Computed values

| compound | symmetry | system | theory | remark | result |
|---|---|---|---|---|---|
| As-doped 4H-SiC (P6₃mc, 1.56% of C sites substituted, 7.6×10²⁰ cm⁻³) | - | neutral dopants periodically arranged on hexagonal sites (4 Si neighbors, symmetry 3m), undoped lattice constants from r2SCAN, SOC omitted | LAK on r2SCAN geometries | not checked against measurements; another form is close in energy, and other methods may prefer it | doping-induced shift of the lowest level of the split conduction band edge -0.332 eV; unfolding weight of the lowest-energy CBM sublevel 25 %; shift of the second-lowest split CBM level upon doping -0.013 eV; spectral weight of the second-lowest level of the split conduction band edge 73 % |
| additional copper atom in the amorphous SrTiO$_3$ matrix | - | +1 charge state, average over supercells | r²SCAN | a learned potential made the glass | atoms-in-molecules charge of Cu at the migration TS 0.66 e; transition-state total magnetic moment for migration 0 μ_B; distance from Cu to its nearest atom at the transition state of migration 1.90 Å; host strain energy at the saddle point of the hop 1.50 eV |
| a-InGaZnO$_4$ model prepared by cooling at 270 K/ps | - | Ga atom (bonded to 4 O; 3.60 Å from the defect) at an O vacancy holding one H (charge -1; as H on metal; the missing O was bonded to 2 In and 2 Ga; nearest metals Ga at 1.8 Å, Ga at 2.3 Å, In at 2.5 Å, Zn at 3.4 Å and In at 3.5 Å) | r²SCAN | such values missed their lab check; a learned potential made the glass; the structure isn't a minimum in HSE06; it may ionize in a larger cell; metals trap two of the electrons, and in HSE06 such forms are almost never as stable as charge +1; includes a lasting rearrangement of the glass | ⁷¹Ga C_Q 12.8 MHz; quadrupole asymmetry parameter η 0.70 |
| (011) dinickel silicide surface | Pnma, #62 | outer planes as cut: Ni2/Si2/Si2/Ni2 at depths of 0.0/0.2/1.1/1.2 Å, axes: 5.0 × 3.7 × 7.0 Å | optB88-vdW//rev-vdW-DF2 | not checked against measurements | surface energy σ (at mid-range chemical potentials) 2.1 J/m2 |